compound	system	functional	remark	result
Al(C2H5)3 adsorbed on Al/Sc-terminated Al3Sc(111) precovered with 10.3 Sc per nm²	1.16 nm² cell	optB88-vdW//rev-vdW-DF2	the same calculation in rev-vdW-DF2 missed its lab check on clean surfaces; the surface itself rearranges	adsorption energy (negative if bound) -2.95 eV; change in adsorption energy from the clean surface (positive if weaker) -1.46 eV
atomic O adsorbed on hydroxylated hexagonal La2O3(0001), with 10.0 OH per nm²	coverage 0.83 per nm²	ωB97M-V//r2SCAN+rVV10	not checked against measurements; one of several forms of this termination; the surface is metastable, as it has a lower form; a bond of the surface opens	adsorption energy (negative if bound) -0.82 eV; adsorption energy (against half a free O2 molecule) 1.86 eV
Ga2Cl6 on hydroxylated α-cristobalite SiO2(101) with 4.9 Q3 silanols per nm²	undissociated, 0.61 molecules/nm²	HSE06-D3//r2SCAN+rVV10	the same calculation in r2SCAN+rVV10 missed its lab check; partly dissociated, with a bond stretched by over 18%	adsorption energy (negative if bound) -1.27 eV
AlH2(CH3CH(CH3)O) adsorbed on Al-terminated Al3Ti(110)	-	optB88-vdW//rev-vdW-DF2	the same calculation in rev-vdW-DF2 missed its lab check	adsorption energy (negative if bound) -2.39 eV; formation energy (against Al(s), CH4(g), H2O(g) and H2(g)) -0.43 eV
BCl3 on wurtzite-type ZnO(10-10) bearing 3.0 singly coordinated OH, 3.0 bridging OH and 3.0 molecular H2O per nm²	undissociated, 0.75 molecules/nm²	ωB97M-V//r2SCAN+rVV10	not checked against measurements; at best metastable, as a reacted form is lower in r2SCAN+rVV10; a bond of the surface opens	adsorption energy (negative if bound) -1.96 eV
SiMeCl3 adsorbed on Si(100)-(2×1), with one Cl on each dimer atom	undissociated, 0.85 molecules/nm²	rev-vdW-DF2//r2SCAN+rVV10	not checked against measurements	adsorption energy (negative if bound) -0.28 eV
H2* on Mo(110) with C5H5 preadsorbed at 1.7 nm⁻²	supercell area of 1.75 nm²	rev-vdW-DF2	this method missed its lab check on clean surfaces	adsorption energy (negative if bound) -0.38 eV
C2H6 adsorbed on amorphous Si3N4 with 4.3 NH2 and 4.3 NH per nm²	coverage 0.86 per nm², intact	RPBE-D3//r2SCAN+rVV10	not checked against measurements; one small patch, and a learned potential made the glass; the surface is metastable, as it has a lower form	adsorption energy (negative if bound) -0.33 eV